[r2SCAN] CuCrHfS4 (space group Imma): elastic stiffness C11 = 153 GPa, elastic stiffness C12 = 53.0 GPa, elastic stiffness C13 = 72.0 GPa, elastic stiffness C22 = 166 GPa, elastic stiffness C23 = 64.8 GPa, elastic stiffness C33 = 132 GPa
[r2SCAN] MgPd2Pt4 (space group C2/m): elastic stiffness C46 = 10.9 GPa
[r2SCAN] KNbNd₂O₆ (space group C2/m, No. 12): elastic stiffness C46 = -2.1 GPa
[r2SCAN+rVV10] KNdGeS4 (space group P21): elastic stiffness C46 = -0.2 GPa
[r2SCAN+rVV10] C26H20O4 (space group P-1): elastic stiffness C24 = 3.9 GPa, elastic stiffness C25 = -2.4 GPa, elastic stiffness C26 = -1.3 GPa, elastic stiffness C34 = -4.9 GPa, elastic stiffness C35 = 1.9 GPa, elastic stiffness C36 = -2.9 GPa
[r2SCAN+rVV10] ordered Mg₀.₅Zn₀.₅Se (space group Pmc2₁, No. 26): elastic stiffness C44 = 19.3 GPa, elastic stiffness C55 = 17.4 GPa, elastic stiffness C66 = 18.7 GPa
[r2SCAN+rVV10] Ca₅SnTe₆ (space group C2/m, No. 12): elastic stiffness C11 = 75.6 GPa, elastic stiffness C12 = 21.5 GPa, elastic stiffness C13 = 29.9 GPa, elastic stiffness C22 = 75.6 GPa, elastic stiffness C23 = 30.0 GPa, elastic stiffness C33 = 67.1 GPa
[r2SCAN] Al₃RhSc₃Sn₂ (space group P-62m, No. 189): elastic stiffness C11 = 162 GPa, elastic stiffness C12 = 52.9 GPa, elastic stiffness C13 = 59.6 GPa, elastic stiffness C33 = 182 GPa, elastic stiffness C44 = 80.2 GPa
[r2SCAN] N₆TiY₅ (space group C2/m, No. 12): elastic stiffness C46 = 0.5 GPa
[r2SCAN] CaLaPtRh (space group Amm2, No. 38): elastic stiffness C11 = 108 GPa, elastic stiffness C12 = 60.6 GPa, elastic stiffness C13 = 68.0 GPa, elastic stiffness C22 = 106 GPa, elastic stiffness C23 = 51.6 GPa, elastic stiffness C33 = 111 GPa
[r2SCAN] Ba₄Cu₂O₇ (space group P2₁/c, No. 14): elastic stiffness C46 = -5.0 GPa
[r2SCAN+rVV10] C₂₄H₃₀Fe₄O₁₄ (space group P-1, No. 2): elastic stiffness C24 = -2.5 GPa, elastic stiffness C25 = 0.4 GPa, elastic stiffness C26 = 15.2 GPa, elastic stiffness C34 = 0.3 GPa, elastic stiffness C35 = 10.7 GPa, elastic stiffness C36 = 3.0 GPa
[r2SCAN] BaInPd (space group C2/m, No. 12): elastic stiffness C44 = 18.0 GPa, elastic stiffness C55 = 14.7 GPa, elastic stiffness C66 = 27.8 GPa, elastic stiffness C15 = 7.7 GPa, elastic stiffness C25 = 9.1 GPa, elastic stiffness C35 = -9.8 GPa
[r2SCAN+U] F₂Mn₃O₄Si (space group Pnma, No. 62): elastic stiffness C44 = 50.9 GPa, elastic stiffness C55 = 36.9 GPa, elastic stiffness C66 = 32.7 GPa
[r2SCAN+U] Mo₂NaO₁₃P₃ (space group P2₁/c, No. 14): elastic stiffness C11 = 219 GPa, elastic stiffness C12 = 7.7 GPa, elastic stiffness C13 = 25.7 GPa, elastic stiffness C22 = 100 GPa, elastic stiffness C23 = 44.5 GPa, elastic stiffness C33 = 76.2 GPa
[r2SCAN] Zr8O3N2 (space group C2/m): elastic stiffness C46 = -6.5 GPa